DFT results

Formula	Space group	System	Method	Result	expt.
potassium copper silicide KCu9Si4	#140	(112)-oriented surface	DFT (r2SCAN)	surface energy γ 1.33 J m-2	-
Li2BaSiS4	I-42m	-	G₀W₀@r2SCAN (with r2SCAN's spin-orbit coupling added)	computed G0W0+SOC direct band gap 4.65 eV; computed G0W0+SOC direct–fundamental gap difference 0.00 eV	-
Ca-Zn-Bi compound CaZnBi2	#129	(101)-oriented surface	DFT (r2SCAN)	work function Φ 4.13 eV	-
Ti-Mo-Ir compound Ti3MoIr	#107	(105)-oriented surface	DFT (r2SCAN)	surface energy γ 2.29 J m-2	-
ilmenite-type MnSnO3	#148	(0001)-oriented surface	r2SCAN+U+rVV10	ionisation energy 4.99 eV	-
TbTe3	Cmcm	-	rev-vdW-DF2	crystal density 7.52 g/cm3; energy relative to the most stable decomposition products -19 meV/atom; electronic density of states at the Fermi level N(E_F) 0.24 per eV per atom	-
yttrium iron oxide Y3Fe5O12	#230	-	DFT (r2SCAN)	modulus of rigidity (G) 75 GPa; elastic modulus 196 GPa	shear modulus 78.1 GPa (garnet, 296 K, Hill average of single-crystal stiffnesses), Young's modulus 200.6 GPa (garnet, 298 K, Hill average of single-crystal stiffnesses)
zinc beryllium sulfide Zn3BeS4	#160	arsenic-on-sulfur substitution (As_S)	the study of a defect (r2SCAN, against HSE06's band edges, with one trapped carrier's self-interaction removed)	formation energy of the defect with the Fermi level at mid-gap, under growth conditions that favour it 0.57 eV	-
silver zinc indium sulfide AgZn3InS5	#1	(012)-oriented surface	DFT (r2SCAN)	surface energy γ 0.45 J m-2	-
ZnPd3P16F48	F-43m	-	r2SCAN+rVV10	crystal density 2.81 g/cm3; energy relative to the most stable decomposition products 101 meV/atom; cohesive energy 4.06 eV/atom; electronic density of states at the Fermi level N(E_F) 0.22 per eV per atom	-
magnesium zinc telluride Mg3ZnTe4	#215	(110)-oriented surface	DFT (r2SCAN)	surface energy γ 0.36 J m-2	-
Hf-Zr-Ga compound Hf5Zr5Ga6	#38	(111)-oriented surface	DFT (r2SCAN)	surface energy γ 2.01 J m-2	-